Calculated properties

Crystal, Symmetry, Theory, Result
RuOsSb4, P2/m, r2SCAN shifted to the HSE06 gap, nb(589 nm) 4.20; refractive index for 589 nm light polarised parallel to the c-axis 4.59; index of refraction for a-polarized light (589 nm) 5.05
Zr₄CoAl, I422, DFT (r2SCAN), electric field gradient Vzz at Zr -8.09 ×10²¹ V/m²; EFG asymmetry parameter η at the Zr site 0.82; Zr quadrupolar coupling magnitude 34.4 MHz; position of the highest-frequency peak in the zirconium NQR spectrum 9.38 MHz; electric field gradient Vzz at Co -0.29 ×10²¹ V/m²; EFG asymmetry parameter η at the Co site 0.00